gaseous SbS2⁺, singlet, rearranged, cation of: antimony disulfide / ωB97X-D3(BJ) / shortest antimony–sulfur distance: 2.289 Å / θ(S–Sb–S): 56 °